Calculated properties

| Compound | Space group | Functional | Remark | Result |
|---|---|---|---|---|
| AlBeSiP₃ | No. 9 | HSE06 hybrid DFT | - | hole effective mass mh* harmonically averaged over directions 0.420 m0 |
| YLa₂C₃O₉F₃ | No. 38 | DFT (PBEsol) | doubtful | hole effective mass mh* harmonically averaged over directions 2.385 m0 |
| magnesium tungstate | No. 63 | SCAN | - | hole effective mass mh* harmonically averaged over directions 1.407 m0 |
| cadmium stannate | No. 12 | optB88-vdW | - | hole effective mass mh* harmonically averaged over directions 1.486 m0 |
| LiCuInAlTe3S | P1 | DFT (PBEsol) | - | hole effective mass mh* harmonically averaged over directions 0.334 m0; VRH shear modulus G 18.02 GPa; Young's modulus (Voigt–Reuss–Hill average) 47.52 GPa; maximum phonon frequency at Γ (simulation cell) 402.7 cm⁻¹; energy of mixing ΔE_mix (reference states: LiCuInAlTe₄ and LiCuInAlS₄, both in space group I-4) 16.55 meV/atom; Voigt-Reuss-Hill Poisson ratio ν_VRH 0.318 |
| Si2Te3S | C2 | DFT (PBEsol) | - | hole effective mass mh* harmonically averaged over directions 0.644 m0; VRH shear modulus G 11.79 GPa; Young's modulus (Voigt–Reuss–Hill average) 29.04 GPa; maximum phonon frequency at Γ (simulation cell) 471.2 cm⁻¹; energy of mixing ΔE_mix (reference states: SiS₂ and SiTe₂, both in space group I-42d) 21.20 meV/atom; Voigt-Reuss-Hill Poisson ratio ν_VRH 0.232 |
| ordered GaP₀.₅As₀.₂₅Sb₀.₂₅ | No. 25 | DFT (PBEsol) | doubtful | hole effective mass mh* harmonically averaged over directions 0.108 m0 |
| Al₂ScYN₄ | No. 12 | mBJ | - | hole effective mass mh* harmonically averaged over directions 0.546 m0 |
| SnAl₄As₂Se | No. 121 | r2SCAN meta-GGA | - | hole effective mass mh* harmonically averaged over directions 0.385 m0; maximum phonon frequency at Γ (simulation cell) 369.3 cm⁻¹ |
| strontium aluminum niobate | No. 123 | r2SCAN meta-GGA | doubtful | hole effective mass mh* harmonically averaged over directions 1.381 m0 |
| SrHOBr | No. 186 | DFT (PBEsol) | - | hole effective mass mh* harmonically averaged over directions 1.242 m0; VRH shear modulus G 14.82 GPa; Young's modulus (Voigt–Reuss–Hill average) 39.21 GPa; elastic tensor component C11 65.15 GPa; elastic tensor component C12 30.27 GPa |
| Ba2Bi2O2Te3 | C2/m | r2SCAN meta-GGA | - | hole effective mass mh* harmonically averaged over directions 0.338 m0 |
| InAlBaO₄ | No. 173 | PBEsol+D3(BJ) | doubtful | hole effective mass mh* harmonically averaged over directions 2.295 m0 |
| ordered K₀.₅Rb₀.₅AlTe₂ | No. 10 | DFT (PBEsol) | - | hole effective mass mh* harmonically averaged over directions 0.916 m0 |
| Al₃PAsSb | No. 8 | HSE06 hybrid DFT | doubtful | hole effective mass mh* harmonically averaged over directions 0.403 m0 |
| TaBa₂NaO₅ | No. 71 | r2SCAN+D3(BJ)-ATM | doubtful | hole effective mass mh* harmonically averaged over directions 5.002 m0 |
| H₂HgF₄ | No. 12 | rVV10 | doubtful | hole effective mass mh* harmonically averaged over directions 3.780 m0 |
| KNa2PO3S | Cm | DFT (PBEsol) | doubtful | hole effective mass mh* harmonically averaged over directions 3.532 m0 |
| ordered MgSi₀.₅Ge₀.₅As₂ | No. 82 | AM05 | - | hole effective mass mh* harmonically averaged over directions 0.191 m0 |
| MoRb₂OBr₅ | No. 107 | DFT (PBEsol) | - | hole effective mass mh* harmonically averaged over directions 1.895 m0; largest single-site spin moment (m_max) 0.438 μB |
| Cs₂SiCl₄Br₂ | No. 139 | MS-PBEl | doubtful | hole effective mass mh* harmonically averaged over directions 2.612 m0 |
| PtPdTiTe₃Se₃ | No. 146 | r2SCAN meta-GGA | doubtful: the gap is so narrow that the bands may be inverted | hole effective mass mh* harmonically averaged over directions 0.957 m0 |
| Rb2TeBrCl5 | Cm | DFT (PBEsol) | - | hole effective mass mh* harmonically averaged over directions 1.839 m0; VRH shear modulus G 3.88 GPa; Young's modulus (Voigt–Reuss–Hill average) 10.37 GPa; maximum phonon frequency at Γ (simulation cell) 271.9 cm⁻¹; energy of mixing ΔE_mix (reference states: Rb₂TeBr₆ and Rb₂TeCl₆, both in space group I4/m) 2.400 meV/atom; Voigt-Reuss-Hill Poisson ratio ν_VRH 0.336 |
| SrGe₂Se₃ | No. 164 | MS-B86bl | - | hole effective mass mh* harmonically averaged over directions 0.361 m0 |